DFT results

Cs6OSe2 in #164 (on the lattice of Rb6OSe2) was studied in HSE06 hybrid DFT, where its CBM effective mass equals 0.46 m_e.

Within r2SCAN meta-GGA, Sc2MoO6 in #121 is found to have a CBM effective mass of 2.55 m_e.

CdAl4Sb4Se in #160 (+2.4% uniaxial strain along [11-20]) was studied in TASK, where its CBM effective mass equals 0.21 m_e.

In3Ga5Se5S3 in P3m1 was studied in r2SCAN+D4, where its CBM effective mass equals 0.16 m_e.

Within DFT (PBEsol), Ag2Zn2AlGaSe6 in #1 (-3% uniaxial strain along [010]) (remark: doubtful: the gap is so narrow that the bands may be inverted) is found to have a CBM effective mass of 0.07 m_e.

In the lab, Kr (solid, Fm-3m) at ambient pressure shows an electron mass of 0.5 m_e (from Wannier series of methyl iodide impurity, impurity absorption spectra). krypton in #225 (at 8 GPa) was studied in rSCAN, where its CBM effective mass equals 0.35 m_e.

Within DFT (PBEsol), Sr2MgTe3 in #164 is found to have a CBM effective mass of 0.35 m_e.

Within DFT (PBEsol), LiTlO in #59 is found to have a CBM effective mass of 0.43 m_e.

ordered Ga0.4Al0.6N in #44 (+6.75% shear strain between [001] and [100]) was studied in DFT (PBEsol), where its CBM effective mass equals 0.25 m_e.

CH4N2Se in #113 (+2% biaxial strain in the (001) plane) was studied in r2SCAN+D4 (remark: doubtful: the result may have an error that comes from the set-up or the analysis), where its CBM effective mass equals 2.06 m_e.

Within MS1, C5H5NO in #92 (at 4 GPa) (remark: doubtful) is found to have a CBM effective mass of 2.54 m_e.

Within HSE06 hybrid DFT, sodium hexafluorotantalate in #132 (+6.75% shear strain between [001] and [110]) (remark: doubtful) is found to have a CBM effective mass of 6.77 m_e.

C4H8N2O4 in #12 was studied in HSE06+D3 (remark: doubtful), where its CBM effective mass equals 1.71 m_e.

Within r2SCAN meta-GGA, Cs2PbTe2 in #72 (+2.4% biaxial strain in the (001) plane, other dimensions held) (remark: doubtful) is found to have a CBM effective mass of 1.35 m_e.

C12H12N2Te2 in #2 was studied in r2SCAN+D3(BJ), where its CBM effective mass equals 1.24 m_e.

Zn2Hg2SSe3 in #156 was studied in r2SCAN meta-GGA (remark: doubtful: the gap is so narrow that the bands may be inverted), where its CBM effective mass equals 0.05 m_e.

Within r2SCAN meta-GGA, dialuminum triselenide in #33 (at 1.5 GPa) is found to have a CBM effective mass of 0.42 m_e.

BeCdHgSe3 in #156 (+0.5% biaxial strain in the (0001) plane) was studied in r2SCAN meta-GGA, where its CBM effective mass equals 0.09 m_e.

In the lab, unstrained CdF2 (Fm-3m) shows an electron mass of 0.4 m_e. Within BEEF-vdW, cotunnite-type cadmium difluoride (+3% biaxial strain in the (010) plane) is found to have a CBM effective mass of 0.37 m_e.

Within vdW-DF3-opt1, C6H5PO3 in #11 (at 1 GPa) (remark: doubtful) is found to have a CBM effective mass of 2.59 m_e.

lithium aluminum disulfide in #160 was studied in TASK, where its CBM effective mass equals 0.40 m_e.

C12H16ZnN2S8 in #12 was studied in DFT-LDA, where its CBM effective mass equals 2.04 m_e.

Cd3Zn4SSe6 in #8 (+1.5% uniaxial strain along [010]) was studied in DFT (PBEsol), where its CBM effective mass equals 0.08 m_e.

K3BSb2 in #15 (on the lattice of K3BAs2) was studied in r2SCAN meta-GGA, where its CBM effective mass equals 0.82 m_e.